SrSn(010)/Ni2Si(101) by r2SCAN+rVV10 → work of separation 1.63 J/m², shortest distance across 2.65 Å, contact potential -2.75 eV
Pm-3m LaZn(110) on Fm-3m NbN(100) by r2SCAN+rVV10 → work of separation 1.99 J/m², shortest distance across 2.19 Å, contact potential -0.01 eV
NiSi2(110)/ZnGeAs2(100) by r2SCAN+rVV10 (remark: this method failed a lab check: work of separation) → work of separation 1.09 J/m²
CuZn(110) on Ta2O5(100) (B-type pentoxide structure) by r2SCAN+rVV10 (remark: this method failed a lab check: a work of adhesion's change between two substrates) → work of separation 0.71 J/m², work of adhesion (at most twice the metal's surface energy) 0.71 J/m², contact angle 124 degrees
BiFeO3(11-20)/AlSb(110) by r2SCAN+rVV10 → work of separation 1.33 J/m², shortest distance across 1.75 Å, interface dipole -1.46 eV
V-ended SrVO3(001) covered by Co(0001) by r2SCAN+rVV10 (remark: this method failed its lab check) → work of separation 1.69 J/m², work of adhesion (at most twice the metal's surface energy) 1.69 J/m², contact angle 110 degrees
SrAg5(0001)/Mg2Sn(111) by r2SCAN+rVV10 (remark: this method failed a lab check: work of separation) → work of separation 1.24 J/m²
SrGa4(112)/CdTe(110) by r2SCAN+rVV10 (remark: this method failed a lab check: work of separation) → work of separation 0.63 J/m²
PdCoO2(01-12)/ScSb(100) by r2SCAN+rVV10 → work of separation 1.63 J/m², shortest distance across 1.99 Å, contact potential 0.77 eV
ReB2(11−20) covered by TiN(001) by r2SCAN+rVV10 → work of separation 2.78 J/m², work of adhesion (at most twice the metal's surface energy) 2.78 J/m², contact angle 56 degrees, spacing 2.11 Å
P-62m TaN(10-11) on Fm-3m HfO2(110) by r2SCAN+rVV10 (remark: this method failed a lab check: work of separation) → work of separation 2.01 J/m²
TiO(20-1)/ZnTe(110) by r2SCAN+rVV10 (remark: this method failed a lab check: work of separation) → work of separation 1.04 J/m²
NbFeSb(110)/MgTe2O5(001) by r2SCAN+rVV10 → work of separation 2.38 J/m², shortest distance across 1.83 Å, interface dipole 0.53 eV
RhSi(001) covered by Cu(111) by r2SCAN+rVV10 → work of separation 2.85 J/m², work of adhesion (at most twice the metal's surface energy) 2.85 J/m², contact angle 57 degrees, spacing 1.93 Å
Pd2Ge(10-10)/SrMg2N2(10-11) by r2SCAN+rVV10 (remark: this method failed a lab check: work of separation) → work of separation 1.47 J/m²
P63/mmc MnAs(10-10) on P-3m1 Ag2F(10-10) by r2SCAN+rVV10 → work of separation 1.26 J/m², shortest distance across 2.04 Å, contact potential -0.08 eV
MnSe(100)/InGaP2(001) [zincblende (100)] by r2SCAN+rVV10 → work of separation 1.18 J/m², shortest distance across 2.54 Å, interface dipole -0.49 eV
Ta2C(01−11) covered by Rh(111) by r2SCAN+rVV10 (remark: this method failed its lab check) → work of separation 4.85 J/m², work of adhesion (at most twice the metal's surface energy) 4.85 J/m², contact angle 35 degrees
Nb3Au(110)/SrSn(010) by r2SCAN+rVV10 → work of separation 1.85 J/m², shortest distance across 2.85 Å, contact potential 2.07 eV
SrMg(110)/MnTiO3(10-14) by r2SCAN+rVV10 (remark: this method failed a lab check: work of separation) → work of separation 1.42 J/m²
ferroelectric orthorhombic ZrO2(100)/tetragonal HfO2(001) by r2SCAN+rVV10 → work of separation 3.55 J/m², shortest distance across 2.14 Å, interface dipole -0.43 eV
Ti5Si3(10-10)/CdP2(100) by r2SCAN+rVV10 (remark: this method failed a lab check: work of separation) → work of separation 1.97 J/m²
GaAs(110)/AlP(110) by r2SCAN+rVV10 → work of separation 1.99 J/m², shortest distance across 2.36 Å, interface dipole 0.02 eV
ε-TaN-type TaN(10−11) covered by Cu(111) by r2SCAN+rVV10 → work of separation 2.81 J/m², work of adhesion (at most twice the metal's surface energy) 2.81 J/m², contact angle 59 degrees, spacing 1.59 Å